Calculated properties

[r2SCAN] KAu(IO3)4 [C2] (remark: without LO-TO splitting): highest-frequency Γ mode without LO–TO splitting = 816 cm^-1
[r2SCAN] Hg₃ZrSiTe [No. 129]: heat of formation = -0.45 eV atom⁻¹
[r2SCAN] ThMn₂Se₄ [No. 97]: cell volume per atom = 24.1 A^3/atom
[r2SCAN+rVV10] K2SiP2 [Ibam] (remark: without LO-TO splitting): highest-frequency Γ mode without LO–TO splitting = 489 cm^-1